Simulation summary

Formula, Symmetry, Case, Theory, Remark, Result
monoclinic Ba₂SiS₄, #11, -, HSE06, -, calculated min. direct gap 4.122 eV
monoclinic Li₃Au₃H₄F₂, #8, -, PBEsol, -, ΘD (elastic) 210.6 K
MgCd2SeSTe, Cm, -, PBEsol, doubtful, low-frequency dielectric constant 9.7
trigonal BaSr₂Bi₂, #164, on the lattice of BaSr2Sb2, GLLB-SC, -, calculated Eg 2.17 eV
orthorhombic Al₂NP, #31, at 3 GPa, PBEsol, without LO-TO splitting, ω_max(Γ) 637 1/cm
cubic V₄Fe₃W, #229, -, r2SCAN, doubtful, magnetic moment per atom 0.28 Bohr magnetons per atom
CdHg3O4, Pm, +1% biaxial strain in the (010) plane, BEEF-vdW, -, mean atomic volume 17.1 Å^3/atom
orthorhombic Na₂BrCl, #65, -, r2SCAN, -, mean atomic volume 33.4 Å^3/atom